Calculated properties

1. bare Mo(110), inhibitor layer of trimethylamine (bound by NMe3 → C3H8N* + ½ H2), 1.54 nm² cell, 0.7 molecules per nm²: r²SCAN+rVV10 (remark: its electronic state is in doubt) mean d_C-Mo at the adsorbate-surface interface 2.43 Å, mean d_N-Mo at the adsorbate-surface interface 2.23 Å, mean charge of a molecule's largest adsorbed fragment from Bader analysis -0.47 e, Δμ per cell vs. the uninhibited surface (positive for positive end outward) 0.62 e Å